{"compound": "SnCGe2", "space_group": "P-4m2", "method": "DFT-PBEsol", "remark": "doubtful", "density of states N(E) averaged over approximately E_F ± 0.2 eV [states/eV per atom]": 0.425}
{"compound": "Ta2WTi", "space_group": "Fm-3m", "system": "constrained to the Ta2WCu lattice", "method": "DFT (LDA)", "density of states N(E) averaged over approximately E_F ± 0.2 eV [states/eV per atom]": 1.306, "mean Fermi velocity ⟨v_F⟩ [10⁵ m/s]": 5.165}
{"compound": "Pt5GaP", "space_group": "P4/mmm", "system": "-1.5% uniaxial strain along [110]", "method": "r2SCAN+SOC", "density of states N(E) averaged over approximately E_F ± 0.2 eV [states/eV per atom]": 0.167, "energy difference ΔE with respect to the unstrained lattice [meV per atom]": 3.481, "applied uniaxial stress (σ > 0 for tension) [GPa]": -5.092}
{"compound": "Mo3IrCuAl3", "space_group": "P3m1", "method": "sX-LDA", "remark": "doubtful: the average over energy may be far from the value at the Fermi level itself, and can even change the other way", "density of states N(E) averaged over approximately E_F ± 0.2 eV [states/eV per atom]": 0.387}